DFT results

DFT-r2SCAN gives phosphorus at the [1-10] tilt Σ11 (113) symmetric coincidence-site-lattice grain boundary in FCC Ir (substituting on the most compressed Ir site, one solute atom per 0.86 nm²) (remark: this method missed its lab check) a segregation energy from substitutional solution in bulk iridium (negative when the solute is bound) of -0.07 eV.